Simulation summary

Within LDA, the (110) rock salt GaTe surface (#225) (thickness t = 4.1 Å) is found to have a density of states within about 0.2 eV of the Fermi level of 0.457 states/eV per atom.